Calculated properties

[HSE06-D3(BJ)//r2SCAN+rVV10] aminated monoclinic HfO2(001), with 3.8 bridging NH2 and 3.8 bridging OH per nm², reaction O-H* + MoCl5 → O-MoCl4* + HCl, 1.06 nm² cell (remark: not checked against measurements; the slab has a lower form): reaction energy (from the separated reactants to the adsorbed products) = -1.74 eV, reaction energy (from the separated reactants to the separated products) = -1.27 eV, desorption energy of the gaseous product = 0.47 eV
[HSE06-D3(BJ)//r2SCAN+rVV10] amorphous SiO2 with 4.1 OH per nm², reaction O-[C3H9Si]* + Co(iPr-amd)2 → O-Co(iPr-amd)* + [C3H9Si]iPr-amd (Co(iPr-amd)2 = bis(N,N'-diisopropylacetamidinato)cobalt) at a full inhibitor layer of (dimethylamino)trimethylsilane (bound by SiMe3(NMe2) + H* → SiC3H9* + C2H7N; 2.8 per nm²), less one molecule per cell,, 1.45 nm² cell (remark: not checked against measurements; one patch of a glass that a learned potential made; the slab has a lower form): reaction energy (from the separated reactants to the adsorbed products) = 1.74 eV
[optB88-vdW//r2SCAN+rVV10] clean ruthenium (0001) surface, reaction Ru(tmm)(CO)3 → Ru(tmm)(CO)3* (between the inhibitors; Ru(tmm)(CO)3 = tricarbonyl(trimethylenemethane)ruthenium) at a full inhibitor layer of butyl(dimethylamino)dimethylsilane (bound by SiMe2(nBu)(NMe2) → SiC8H20N* + ½ H2; 1.9 per nm²), in-plane cell area 1.57 nm² (remark: not checked against measurements; the inhibitors move aside, over an unknown barrier): reaction energy (from the separated reactants to the adsorbed products) = -1.78 eV
[rev-vdW-DF2//r2SCAN+rVV10] clean tungsten (110) surface, reaction HfCl4 → HfCl3* + Cl* at a full inhibitor layer of pinacolborane (bound by HBpin → BC6H12O2* + ½ H2; 2.7 per nm²), in-plane cell area 1.48 nm² (remark: not checked against measurements; the inhibitors move aside, over an unknown barrier): reaction energy (from the separated reactants to the adsorbed products) = -0.28 eV
[RPBE//r2SCAN+rVV10] disordered RuO2 layer on Ru(0001), with 3.8 OH per nm² (a model of ruthenium's native oxide), reaction Ta(NMe2)5 → C10H29N5Ta* + H* (by C-H scission; Ta(NMe2)5 = pentakis(dimethylamido)tantalum), 1.57 nm² cell (remark: not checked against measurements; its electronic state is in doubt; one patch of a glass that a learned potential made; other bonds change too): reaction energy (from the separated reactants to the adsorbed products) = 1.42 eV
[RPBE//r2SCAN+rVV10] TiN(111), with a full layer of F in the places of the next N, reaction F* + Hf(NMe2)4 → NMe2* + HfF(NMe2)3 (Hf(NMe2)4 = tetrakis(dimethylamido)hafnium), 0.93 nm² cell (remark: not checked against measurements; the product isn't quite the equation's): reaction energy (from the separated reactants to the separated products) = 1.04 eV
[optB88-vdW//r2SCAN+rVV10] bare cubic TaN(100), distorted, reaction HfCp(OMe)3 → Hf(C5H5)(OMe)2* + OMe* (HfCp(OMe)3 = (cyclopentadienyl)trimethoxohafnium), 1.54 nm² cell (remark: not checked against measurements; a structure isn't fully relaxed; its electronic state is in doubt; the ideal slab's distortion is peculiar to this cell): reaction energy (from the separated reactants to the adsorbed products, with the surface annealed) = -3.25 eV
[r2SCAN+rVV10] (110) face of molybdenum with a half monolayer of atomic oxygen adsorbed in threefold hollow positions (2×1 periodicity), reaction [C6H6N]* + HfCl4 → Cl* + [C6H6N]HfCl3* at a full inhibitor layer of aniline (bound by aniline → C6H6N* + ½ H2; 3.9 per nm²), in-plane cell area 1.82 nm² (remark: not checked against measurements): reaction energy (from the separated reactants to the adsorbed products) = -1.02 eV, reaction energy (from the separated reactants to the separated products) = 1.52 eV